PBEsol gives IrCo3 in Cmmm a density of states within about 0.4 eV of the Fermi level of 1.338 states/eV per atom, a spin polarisation near the Fermi level of -28.11 % and a largest spin moment on one atom of 1.790 μB.

WC gives CGe3Si4 in P-43m a density of states within about 0.4 eV of the Fermi level of 0.107 states/eV per atom.

PBEsol gives the Pb_Hg defect in HgMg2 in Pnma (1 in 8) a density of states within about 0.4 eV of the Fermi level of 0.346 states/eV per atom.

WC predicts that As4Be3LaY in P-6m2 has a density of states within about 0.4 eV of the Fermi level of 0.212 states/eV per atom, a shear modulus (Hill average) of 33.35 GPa, a Young's modulus (Hill average) of 86.37 GPa, an elastic constant C11 of 132.1 GPa, an elastic constant C12 of 58.81 GPa and an elastic constant C13 of 35.37 GPa.